- NbPd6Ag5 (Cmmm): r2SCAN Fermi-level DOS projected onto Nb 4d orbitals (per eV per Nb atom) 0.94, Fermi-level DOS projected onto Pd 4d orbitals (per eV per Pd atom) 0.19, Fermi-level DOS projected onto Ag 4d orbitals (per eV per Ag atom) 0.049
- Mo2Co3Ga (P63/mmc): r2SCAN net magnetic moment μ 1.0 μB per atom
- Y3Rh2IrSn3 (P-62m): r2SCAN unscreened Drude ħω_p 3.26 eV, lowest unscreened intraband plasma energy over electric-field directions 2.94 eV, lowest plasmon energy 14.50 eV, fraction of incident sunlight absorbed by an opaque specimen 49 %, visible light transmittance of a 10 nm film 25 %, hyperbolic bandwidth 0.00 eV
- Ba2Ni2Ga (R-3m): r²SCAN+rVV10 unscreened Drude ħω_p 3.55 eV, lowest unscreened intraband plasma energy over electric-field directions 1.87 eV, lowest plasmon energy 9.06 eV, fraction of incident sunlight absorbed by an opaque specimen 48 %, visible light transmittance of a 10 nm film 38 %, hyperbolic bandwidth 0.00 eV
- Mg2Pd5Sb2 (P4/mmm): r2SCAN CIELAB lightness L* 82, colour parameter a* 2, CIELAB b* 3, C* value in CIELAB color space 4
- AcAg2O4 (C2/c): HSE06 largest sphere-integrated Ag moment magnitude 0.46 μB, largest sphere-integrated O moment magnitude 0.13 μB
- C10H4F2 (P21/c): r²SCAN+rVV10 modulus of rigidity (G) 6.0 GPa, Young's modulus 15.5 GPa, Poisson ratio (ν) 0.29, ρ 1.57 g/cm3, bulk modulus B 12.0 GPa, universal anisotropy index A^U 0.98
- Yb2MnS4 (Fd-3m): r2SCAN 5d-projected electron count per Yb site in the occupied bands 1.9, 4f-projected electron count per Yb site in the occupied bands 13.3, barycentre of the filled part of the Yb 4f band referenced to the Fermi energy -1.55 eV, 3d-projected electron count per Mn site in the occupied bands 5.3, barycentre of the filled part of the Mn 3d band referenced to the Fermi energy -2.51 eV, 3p-projected electron count per S site in the occupied bands 4.8
- RhSi4As4 (P1): r2SCAN average Bader charge of Rh -0.69 e, average Bader charge of Si 1.04 e, average Bader charge of As -0.86 e
- Zr7Ru3 (P63mc): r2SCAN Fermi-level density of states 0.97 per eV per atom
- Ni2MnSe6 (C2/m): r²SCAN+rVV10 average Bader charge of Ni 0.51 e, average Bader charge of Mn 1.14 e, average Bader charge of Se -0.36 e
- C14H10N2O (P21): r²SCAN+rVV10 main component Vzz of the EFG tensor at O 13.4 ×10²¹ V/m², O quadrupolar asymmetry parameter ηQ 0.43, magnitude of CQ(O) 8.31 MHz, highest O NQR frequency 2.41 MHz
- NaWO3 (Pm-3m): r²SCAN+U main component Vzz of the EFG tensor at Na 0.06 ×10²¹ V/m², Na quadrupolar asymmetry parameter ηQ 0.00, magnitude of CQ(Na) 0.162 MHz, highest Na NQR frequency 0.081 MHz, main component Vzz of the EFG tensor at O 3.15 ×10²¹ V/m², O quadrupolar asymmetry parameter ηQ 0.01
- Zn5Al (C2/m): r2SCAN reflectance dip wavelength 490 nm, reflectance at the dip 75 %
- Sc3MgO (Cm): r2SCAN average Bader volume per Sc atom 22.4 Å3, average Bader volume per Mg atom 18.5 Å3, average Bader volume per O atom 13.4 Å3
- ScHf2Rh4Zn (R-3m): r2SCAN average Bader charge of Sc 1.59 e, average Bader charge of Hf 1.69 e, average Bader charge of Rh -1.30 e, average Bader charge of Zn 0.22 e
- KMgBi (P4/nmm): r²SCAN+rVV10 shifted to the HSE06 gap refractive index for 589 nm light polarised normal to the c axis 3.64, refractive index for 589 nm light polarised parallel to the c-axis 3.50
- C16H17NO3S2 (P-1): r²SCAN + spin-orbit coupling spin-orbit-induced spin splitting in the valence band 0.00 meV, linear spin-splitting coefficient for holes 0.00 eV Å, conduction-band spin splitting 0.00 meV, CB spin-splitting coefficient α 0.00 eV Å
- Y2Ir3AlSi4 (P-4m2): r2SCAN average Bader volume per Y atom 14.5 Å3, average Bader volume per Ir atom 25.7 Å3, average Bader volume per Al atom 6.8 Å3, average Bader volume per Si atom 13.8 Å3
- DySnGe (Cmcm): r2SCAN (remark: 4f levels left out) calculated band gap 0.0 eV
- MnInCl2F (P4/mmm): r²SCAN+U formation energy per atom -1.7 eV per atom
- CaLaY2Sb4 (P2/m): r²SCAN+rVV10 reflectance dip wavelength 460 nm, reflectance at the dip 28 %
- Co3Al3Si (R-3m): r2SCAN unscreened Drude ħω_p 5.48 eV, lowest unscreened intraband plasma energy over electric-field directions 5.42 eV, localized surface plasmon resonance quality factor −ε1/ε2 at 633 nm 0.28, fraction of incident sunlight absorbed by an opaque specimen 44 %, visible light transmittance of a 10 nm film 40 %, average interband ε₂ between 800 and 2500 nm 19
- Sc3RuC4 (Immm): r2SCAN main component Vzz of the EFG tensor at Ru 14.9 ×10²¹ V/m², Ru quadrupolar asymmetry parameter ηQ 0.04, magnitude of CQ(Ru) 166 MHz, highest Ru NQR frequency 49.7 MHz, main component Vzz of the EFG tensor at C 2.18 ×10²¹ V/m², C quadrupolar asymmetry parameter ηQ 0.59